Computed values

crystal	space group	theory	energy of mixing from Mg2PBr and Mg2AsBr in the P-6m2 structure [meV/atom]
Mg6AsP2Br3	R32	AM05	-0.946